DFT results

DFT (PBEsol) predicts that CsLiZnS2 (C2/c) has a formation energy of -1.14 eV/atom.
WC gives Li2BaP2 (I4/mmm) a formation energy of -0.87 eV/atom.